Simulation summary

When a freestanding (101)-oriented Hf₀.₅Zr₀.₅O₂ thin film 4 cation layers thick, cut from the ferroelectric orthorhombic Pca2_1 phase (Ps along c, interleaved Hf and Zr atomic layers, H⁺(ads) on the negative surface and OH⁻(ads) on the positive, 1 each per 37 Å² cell) is calculated with r2SCAN+rVV10 (remark: not checked against measurements), the average bond length in cation layer 1 from the positive polar surface is 2.059 Å, the average bond length in cation layer 2 from the positive polar surface is 2.149 Å, the average bond length in cation layer 3 from the positive polar surface is 2.141 Å and the average bond length in cation layer 4 from the positive polar surface is 2.072 Å.
We ran r2SCAN+rVV10 on a free-standing (112) film of 7 cation layers cut from tetragonal (P42/nmc) ZrO2 (indexed on a 3.6 × 3.6 × 5.2 Å cell, bare) (remark: not checked against measurements) and found that its bond length averaged over cation layer 1 as counted from each of the two surfaces is 2.095 Å, its bond length averaged over cation layer 2 as counted from each of the two surfaces is 2.121 Å, its bond length averaged over cation layer 3 as counted from each of the two surfaces is 2.191 Å and its bond length averaged over cation layer 4 as counted from each of the two surfaces is 2.116 Å.
When a free-standing (-101) film of 8 cation layers cut from monoclinic (P21/c) HfO2 (with 3 × (O replaced by 2 F) on each face per 35 Å² cell) is calculated with r2SCAN+rVV10 (remark: not checked against measurements), the bond length averaged over cation layer 1 as counted from each of the two surfaces is 2.031 Å, the bond length averaged over cation layer 2 as counted from each of the two surfaces is 2.136 Å, the bond length averaged over cation layer 3 as counted from each of the two surfaces is 2.124 Å and the bond length averaged over cation layer 4 as counted from each of the two surfaces is 2.125 Å.
We ran r2SCAN+rVV10 on a substrate-free film with 7 layers of cations cut parallel to (001) from a theta-phase Al₂O₃ crystal (C2/m) (11.8 x 2.9 x 5.6 Å reference cell for hkl, uncovered surfaces) (remark: not checked against measurements) and found that its average bond length in cation layer 1 from the surface with the higher vacuum level is 1.839 Å, its average bond length in cation layer 2 from the surface with the higher vacuum level is 1.839 Å, its average bond length in cation layer 3 from the surface with the higher vacuum level is 1.846 Å, its average bond length in cation layer 4 from the surface with the higher vacuum level is 1.849 Å, its average bond length in cation layer 5 from the surface with the higher vacuum level is 1.851 Å and its average bond length in cation layer 6 from the surface with the higher vacuum level is 1.833 Å.
We ran r2SCAN+rVV10 on an unsupported w-GaN(112̄0) film (P6_3mc, 10 cation layers) (double-sided HF adsorption, 3 per side per 29 Å² cell) (remark: not checked against measurements; some molecules are loosely bound and turn easily; sensitive to the arrangement of H) and found that its average bond length in cation layer 1 from the surface with the higher vacuum level is 1.899 Å, its average bond length in cation layer 2 from the surface with the higher vacuum level is 1.947 Å, its average bond length in cation layer 3 from the surface with the higher vacuum level is 1.947 Å, its average bond length in cation layer 4 from the surface with the higher vacuum level is 1.949 Å, its average bond length in cation layer 5 from the surface with the higher vacuum level is 1.947 Å and its average bond length in cation layer 6 from the surface with the higher vacuum level is 1.950 Å.
When a free-standing (001) film of 6 cation layers cut from anatase (I41/amd) TiO2 (2×2 cell, with 1 × (3 O replaced by 2 N) on each face per 57 Å² cell) is calculated with r2SCAN+rVV10 (remark: not checked against measurements), the bond length averaged over cation layer 1 as counted from each of the two surfaces is 1.887 Å, the bond length averaged over cation layer 2 as counted from each of the two surfaces is 1.967 Å and the bond length averaged over cation layer 3 as counted from each of the two surfaces is 1.946 Å.